First-principles data

According to r2SCAN with independent particles and HSE06's gap, at 532 nm, LiTeF5 (C2) (gap: HSE06, wavelength: 532, thickness: 500) has a refractive index n (λ = 532 nm) of 1.60 and a 532 nm birefringence of 0.092.